Computed values

[r²SCAN] VIrP (Pnma): C11 = 323 GPa, C12 = 149 GPa, C13 = 153 GPa, C22 = 362 GPa, C23 = 143 GPa, C33 = 444 GPa
[r²SCAN] Ca8MgAu2 (#12): C44 = 9.9 GPa, C55 = 17.3 GPa, C66 = 1.1 GPa, C15 = -3.5 GPa, C25 = -2.3 GPa, C35 = 1.4 GPa